MACE-MPA-0 (machine-learned potential) gives CoV2 [Fm-3m] a lowest optical-branch frequency at the BZ center (negative for an imaginary mode) of 146.7 cm^-1.
PET-OMAD-S (machine-learned potential) predicts that ZrTi7Si8 [Pmmm] has a lowest optical-branch frequency at the BZ center (negative for an imaginary mode) of 46.24 cm^-1.
GFN1-xTB (tight binding) predicts that orthorhombic Al$_4$P$_2$AsSb [No. 25] (external pressure of 2 GPa) has a lowest optical-branch frequency at the BZ center (negative for an imaginary mode) of -25.43 cm^-1.
PBE+U predicts that tetragonal HfGeO$_4$ [No. 115] has a lowest optical-branch frequency at the BZ center (negative for an imaginary mode) of 34.28 cm^-1.